{"compound": "SnNiTiS3", "space_group": "P2_1/m", "system": "freestanding sheet, 1 ML", "method": "hybrid DFT (HSE06)", "remark": "doubtful", "work function [eV]": 3.91}
{"compound": "Cu2InSn", "space_group": "Pmmn", "system": "(100) surface, 8.1 Å film", "method": "hybrid DFT (HSE06)", "work function [eV]": 4.42}
{"compound": "Ti2CO", "system": "(110)-oriented film, thickness ≈ 8 Å, V substituted for the outermost Ti", "method": "hybrid DFT (HSE06)", "remark": "doubtful: the result may owe much to the strain of another method's geometry", "work function [eV]": 4.41}
{"compound": "MoNb2Se6", "space_group": "C2/m", "system": "freestanding sheet, thickness of 2 layers", "method": "DFT (LDA)", "work function [eV]": 5.48}
{"compound": "Al2CuNi3Hf2", "space_group": "P3m1", "system": "(11-20) surface plane, 6.1 Å thick", "method": "hybrid DFT (HSE06)", "work function [eV]": 4.49}
{"compound": "CaSr5", "space_group": "Pmmn", "system": "(010) surface plane, 6.2 Å thick", "method": "DFT (r2SCAN)", "work function [eV]": 2.64}
{"compound": "In8Se", "system": "(100) film, about 11 Å thick, with Ga for the outermost In", "method": "DFT-PBEsol", "work function [eV]": 4.04}
{"compound": "Zr3PtNi2Zn3", "space_group": "P-62m", "system": "(10-10) surface, 12.0 Å film", "method": "DFT-PBEsol", "work function [eV]": 3.86}
{"compound": "WRaF6", "space_group": "R-3m", "system": "(11-20) surface plane, 11.4 Å thick", "method": "N12", "work function [eV]": 3.91}
{"compound": "WTi2B2", "system": "(100)-oriented film, roughly 9 angstroms thick, using the ordered phase's crystallographic axes, outermost titanium atoms replaced by scandium", "method": "DFT (r2SCAN)", "work function [eV]": 3.40}
{"compound": "Cu6Ba2P3", "space_group": "P-62m", "system": "(10-10) surface plane, 13.3 Å thick", "method": "BEEF-vdW", "work function [eV]": 2.77}
{"compound": "Ni2TbB2C", "space_group": "I4/mmm", "system": "(100) surface plane, 7.0 Å thick", "method": "hybrid DFT (HSE06)", "work function [eV]": 3.96}
{"compound": "TiGe", "space_group": "Cmcm", "system": "(001) surface plane, 12.8 Å thick", "method": "vdW-DF2", "work function [eV]": 3.94}
{"compound": "VMoSeTe3", "space_group": "C2/m", "system": "freestanding sheet, thickness of 3 layers", "method": "r2SCAN+rVV10", "remark": "doubtful", "work function [eV]": 5.36}
{"compound": "Rh3Cr", "space_group": "Pm-3m", "system": "(111) surface plane, 6.5 Å thick", "method": "r2SCAN+rVV10", "work function [eV]": 4.90}
{"compound": "Pt5Rh4", "system": "(110)-oriented film, ≈12-Å-thick layer, film plane {100} in the underlying cubic frame, outermost Pt exchanged for Ir", "method": "MS1", "work function [eV]": 5.52}
{"compound": "Ga2CoTi", "space_group": "Cmcm", "system": "(001) surface plane, 9.2 Å thick", "method": "DFT (LDA)", "work function [eV]": 4.40}
{"compound": "AlTi4C2S", "space_group": "P-6m2", "system": "(11-20) surface plane, 6.2 Å thick", "method": "DFT (LDA)", "work function [eV]": 3.74}
{"compound": "TiCrC", "space_group": "R3m", "system": "(11-20) surface, 5.9 Å film", "method": "WC", "work function [eV]": 3.33}
{"compound": "MoTi3", "space_group": "Imma", "system": "(110) surface plane, 6.8 Å thick", "method": "DFT (r2SCAN)", "work function [eV]": 4.51}
{"compound": "InRh2Ba", "space_group": "P6_3/mmc", "system": "(10-10) surface plane, 4.0 Å thick", "method": "optB88-vdW", "work function [eV]": 2.26}
{"compound": "AlZnPtRu", "space_group": "F-43m", "system": "(110) surface plane, 12.7 Å thick", "method": "DFT-PBEsol", "work function [eV]": 4.91}
{"compound": "AlTi4SiC2", "space_group": "P-6m2", "system": "(11-20) surface plane, 7.6 Å thick", "method": "N12", "work function [eV]": 3.01}
{"compound": "Au2ZrMg3", "space_group": "Pmc2_1", "system": "(110) surface plane, 4.0 Å thick", "method": "hybrid DFT (HSE06)", "work function [eV]": 3.64}